DFT results

amorphous indium-zinc oxide (1:1 In:Zn), Zn atom (neighbours O at 1.97, 2.04 and 2.04 Å; H at 1.58 Å; nearest metal Zn at 2.76 Å; 1.58 Å from the defect) at an O vacancy holding one H (charge -1; as H on metal; the missing O was bonded to 1 In and 2 Zn; nearest metals Zn at 1.8 Å, In at 2.4 Å, Zn at 2.4 Å, In at 3.4 Å and Zn at 3.7 Å) by r²SCAN ΔSCF (remark: not checked against measurements; a learned potential made the glass; it may ionize in a larger cell; metals trap two of the electrons, and in HSE06 such forms are almost never as stable as charge +1; without the cell's charged background, about 0.2 eV higher per unit of positive charge) → ΔEB(Zn 2p) with respect to the pristine-film Zn average 0.22 eV